Computed values

scalar-relativistic ωB97M-V gives an isolated neutral Cl–As atom pair (lowest electronic state found, relative to the separate atoms) (remark: not checked against measurements) an interaction energy at a separation of 1.1 Å of 63.26 eV, an interaction energy at a separation of 1.2 Å of 40.21 eV, an interaction energy at a separation of 1.3 Å of 24.58 eV, an interaction energy at a separation of 1.4 Å of 14.19 eV, an interaction energy at a separation of 1.5 Å of 7.380 eV and an interaction energy at a separation of 1.6 Å of 2.991 eV.